Simulation summary

the reactant complex of the gas-phase protolysis NiCp2 + CH3SH → Ni(CH3S)Cp + CpH, triplet
functional: ωB97X-D3(BJ)
Ni-C bond length (bond that breaks during the reaction): 2.19 Å
Mayer bond order for the nickel–carbon bond that undergoes cleavage in the reaction: 1.90
H-S bond length (bond that breaks during the reaction): 1.34 Å
Mayer bond order for the hydrogen–sulfur bond that undergoes cleavage in the reaction: 0.95
Ni–S distance (bond formed in the reaction): 4.34 Å
MBO(Ni–S) for the bond formed during the reaction: 0.00